DFT results

Formula	Space group	Case	Theory	Specific surface energy [J/m^2]
Mg2PtSi	P63/mmc	(0001) surface	r²SCAN	0.90
Sr2PrSbO6	Fm-3m	(210) surface	r²SCAN	0.98